PET-OMat-S (machine-learned potential) gives IrMo2Al [P4/mmm, no. 123] (remark: without LO-TO splitting) a highest zone-center phonon of 340 cm-1.
GFN1-xTB (tight binding) gives ordered AlP0.75Sb0.25 [R3m, no. 160] (remark: without LO-TO splitting) a highest zone-center phonon of 457 cm-1.
GGA-PBEsol predicts that ScInGa2Se6 [P-3m1, no. 164] (remark: without LO-TO splitting) has a highest zone-center phonon of 248 cm-1.
SevenNet-l3i5 (machine-learned potential) predicts that Hf2ZrNbO8 [Amm2, no. 38] (remark: without LO-TO splitting) has a highest zone-center phonon of 661 cm-1.